Simulation summary

formula  space group  functional  remark  result
Cu3ScS3  R-3  r²SCAN+SOC  The undoped crystal's own electrons and holes change the coefficient by 10 μV/K or more up to 10¹⁸ per cm³ at 900 K, and the second set's often at heavier doping and lower temperature too. Those values hang on the gap, and on giving electrons and holes the same relaxation time. r2SCAN usually makes a gap too narrow. HSE06 gives these bands a gap of 1.95 eV  intrinsic Seebeck coefficient at 600 K 294 μV K⁻¹; intrinsic Seebeck coefficient at 900 K 279 μV K⁻¹
LaAg2BiS4  P2/m  r²SCAN+SOC  The undoped crystal's own electrons and holes change the coefficient by 10 μV/K or more up to 10¹⁹ per cm³ at 900 K, and the second set's often at heavier doping and lower temperature too. Those values hang on the gap, and on giving electrons and holes the same relaxation time. r2SCAN usually makes a gap too narrow. HSE06 gives these bands a gap of 1.05 eV  intrinsic Seebeck coefficient along the direction of highest electrical conductivity at 600 K -204 μV K⁻¹; intrinsic Seebeck coefficient along the direction of highest electrical conductivity at 900 K -164 μV K⁻¹; thermoelectric power of the undoped crystal along its second-best conducting axis at 600 K 327 μV K⁻¹; thermoelectric power of the undoped crystal along its second-best conducting axis at 900 K 237 μV K⁻¹; Seebeck coefficient α without doping (third most conductive axis, T = 600 K) 351 μV K⁻¹; Seebeck coefficient α without doping (third most conductive axis, T = 900 K) 246 μV K⁻¹